DFT results

Task: estimate the r²SCAN result for VRu₂Be intermetallic (Fm3̄m, no. 225).
Answer: magnetic moment 0.00 μB/atom

Task: estimate the r²SCAN+rVV10 result for cesium indium sulfide (CsInS₂) (R3̄m, no. 166).
Answer: formation energy -1.11 eV/atom